First-principles data

CdSiH6 (space group R-3)
functional: DFT-PBEsol
c33: 69.15 GPa
c44: 24.56 GPa
VRH Poisson's ratio: 0.171
longitudinal acoustic velocity (polycrystalline average): 3.850 km s⁻¹
shear sound speed (polycrystalline): 2.425 km s⁻¹
elastic-constant Debye temperature T_D: 380.1 K

Ga2Hf3 (space group P4/mbm)
functional: DFT-PBEsol
c33: 163.6 GPa
c44: 104.6 GPa
VRH Poisson's ratio: 0.255
longitudinal acoustic velocity (polycrystalline average): 4.407 km s⁻¹
shear sound speed (polycrystalline): 2.526 km s⁻¹
elastic-constant Debye temperature T_D: 314.8 K

Hg2Mg2SSe3 (space group P3m1), on the lattice of Mg2Cd2SSe3
functional: DFT (r2SCAN)
c33: 85.62 GPa
c44: 12.70 GPa
VRH Poisson's ratio: 0.376
longitudinal acoustic velocity (polycrystalline average): 3.662 km s⁻¹
shear sound speed (polycrystalline): 1.634 km s⁻¹
elastic-constant Debye temperature T_D: 183.8 K

AgScSi2 (space group P4/nmm)
functional: DFT-PBEsol
c33: 150.5 GPa
c44: 55.13 GPa
VRH Poisson's ratio: 0.272
longitudinal acoustic velocity (polycrystalline average): 5.739 km s⁻¹
shear sound speed (polycrystalline): 3.211 km s⁻¹
elastic-constant Debye temperature T_D: 419.1 K

AlZnCo2Rh2Ti2 (space group P-4m2)
functional: DFT (r2SCAN)
c33: 250.8 GPa
c44: 114.2 GPa
VRH Poisson's ratio: 0.347
longitudinal acoustic velocity (polycrystalline average): 6.046 km s⁻¹
shear sound speed (polycrystalline): 2.925 km s⁻¹
elastic-constant Debye temperature T_D: 416.4 K

Al4InP4As (space group I-4), on the lattice of GaAl4P4As
functional: DFT-PBEsol
c33: 131.2 GPa
c44: 55.23 GPa
VRH Poisson's ratio: 0.312
longitudinal acoustic velocity (polycrystalline average): 6.700 km s⁻¹
shear sound speed (polycrystalline): 3.504 km s⁻¹
elastic-constant Debye temperature T_D: 423.9 K

MgNaSbI6 (space group P312)
functional: DFT-PBEsol
c33: 19.25 GPa
c44: 5.08 GPa
VRH Poisson's ratio: 0.316
longitudinal acoustic velocity (polycrystalline average): 2.297 km s⁻¹
shear sound speed (polycrystalline): 1.192 km s⁻¹
elastic-constant Debye temperature T_D: 118.3 K

PdWZr6 (space group I4/mmm), on the lattice of Nb6WPd
functional: DFT-PBEsol
c33: 239.5 GPa
c44: 69.02 GPa
VRH Poisson's ratio: 0.420
longitudinal acoustic velocity (polycrystalline average): 4.936 km s⁻¹
shear sound speed (polycrystalline): 1.831 km s⁻¹
elastic-constant Debye temperature T_D: 240.9 K

Al3PtCo2 (space group P4/mmm)
functional: DFT-PBEsol
c33: 251.4 GPa
c44: 114.1 GPa
VRH Poisson's ratio: 0.285
longitudinal acoustic velocity (polycrystalline average): 6.114 km s⁻¹
shear sound speed (polycrystalline): 3.355 km s⁻¹
elastic-constant Debye temperature T_D: 481.7 K

In2GaBP4 (space group I-42m), on the lattice of In2GaBAs4
functional: DFT (r2SCAN)
c33: 105.1 GPa
c44: 53.04 GPa
VRH Poisson's ratio: 0.153
longitudinal acoustic velocity (polycrystalline average): 5.252 km s⁻¹
shear sound speed (polycrystalline): 3.361 km s⁻¹
elastic-constant Debye temperature T_D: 387.9 K

Sn4NiAuPd2 (space group P-3m1)
functional: DFT-PBEsol
c33: 141.4 GPa
c44: 61.75 GPa
VRH Poisson's ratio: 0.383
longitudinal acoustic velocity (polycrystalline average): 3.935 km s⁻¹
shear sound speed (polycrystalline): 1.714 km s⁻¹
elastic-constant Debye temperature T_D: 213.9 K

ScRbSSe (space group R3m), on the lattice of KScSSe
functional: DFT-PBEsol
c33: 111.3 GPa
c44: 42.23 GPa
VRH Poisson's ratio: 0.267
longitudinal acoustic velocity (polycrystalline average): 5.020 km s⁻¹
shear sound speed (polycrystalline): 2.830 km s⁻¹
elastic-constant Debye temperature T_D: 325.9 K

ZnCdSr2O2S2 (space group P3m1), on the lattice of Ba2CdZnO2S2
functional: rVV10
c33: 59.76 GPa
c44: 18.55 GPa
VRH Poisson's ratio: 0.254
longitudinal acoustic velocity (polycrystalline average): 3.990 km s⁻¹
shear sound speed (polycrystalline): 2.291 km s⁻¹
elastic-constant Debye temperature T_D: 265.7 K

Al3Ru4Mo (space group P4/mmm)
functional: DFT-PBEsol
c33: 410.6 GPa
c44: 105.9 GPa
VRH Poisson's ratio: 0.295
longitudinal acoustic velocity (polycrystalline average): 6.693 km s⁻¹
shear sound speed (polycrystalline): 3.610 km s⁻¹
elastic-constant Debye temperature T_D: 503.8 K

GaBN2 (space group R3m)
functional: DFT-PBEsol
c33: 666.4 GPa
c44: 120.6 GPa
VRH Poisson's ratio: 0.277
empirically predicted hardness H_V: 19.53 GPa
longitudinal acoustic velocity (polycrystalline average): 8.923 km s⁻¹
shear sound speed (polycrystalline): 4.956 km s⁻¹

Cr2WV2 (space group R-3m)
functional: DFT-PBEsol
c33: 338.5 GPa
c44: 117.6 GPa
VRH Poisson's ratio: 0.334
longitudinal acoustic velocity (polycrystalline average): 6.094 km s⁻¹
shear sound speed (polycrystalline): 3.043 km s⁻¹
elastic-constant Debye temperature T_D: 435.3 K

SnS2 (space group P4_2/nmc)
functional: DFT (LDA)
c33: 34.18 GPa
c44: 16.04 GPa
VRH Poisson's ratio: 0.298

ScNbNi4Al2 (space group P-6m2)
functional: DFT-PBEsol
c33: 243.4 GPa
c44: 53.25 GPa
VRH Poisson's ratio: 0.322
longitudinal acoustic velocity (polycrystalline average): 6.118 km s⁻¹
shear sound speed (polycrystalline): 3.138 km s⁻¹
elastic-constant Debye temperature T_D: 437.3 K

Sc2Ba2O5 (space group P4/mmm)
functional: DFT (r2SCAN)
c33: 163.3 GPa
c44: 53.68 GPa
VRH Poisson's ratio: 0.312

In2Y2La2O (space group I4/mmm)
functional: DFT-PBEsol
c33: 103.6 GPa
c44: 19.34 GPa
VRH Poisson's ratio: 0.287
longitudinal acoustic velocity (polycrystalline average): 4.137 km s⁻¹
shear sound speed (polycrystalline): 2.261 km s⁻¹
elastic-constant Debye temperature T_D: 252.3 K

Au5Ru4 (space group I4/mmm)
functional: DFT-PBEsol
c33: 336.1 GPa
c44: 105.7 GPa
VRH Poisson's ratio: 0.344
longitudinal acoustic velocity (polycrystalline average): 4.419 km s⁻¹
shear sound speed (polycrystalline): 2.156 km s⁻¹
elastic-constant Debye temperature T_D: 289.7 K

PbNi5Ge (space group P4/mmm), on the lattice of Pt5PbGe
functional: HSEsol
c33: 51.87 GPa
c44: 25.06 GPa
VRH Poisson's ratio: 0.168
longitudinal acoustic velocity (polycrystalline average): 2.782 km s⁻¹
shear sound speed (polycrystalline): 1.758 km s⁻¹
elastic-constant Debye temperature T_D: 227.1 K

GaTlF6 (space group R-3)
functional: DFT-PBEsol
c33: 75.86 GPa
c44: 42.35 GPa
VRH Poisson's ratio: 0.176
longitudinal acoustic velocity (polycrystalline average): 3.181 km s⁻¹
shear sound speed (polycrystalline): 1.995 km s⁻¹
elastic-constant Debye temperature T_D: 274.5 K

NbZrN (space group P4/nmm)
functional: hybrid DFT (HSE06)
c33: 426.3 GPa
c44: 110.8 GPa
VRH Poisson's ratio: 0.276
longitudinal acoustic velocity (polycrystalline average): 6.995 km s⁻¹
shear sound speed (polycrystalline): 3.893 km s⁻¹
elastic-constant Debye temperature T_D: 531.8 K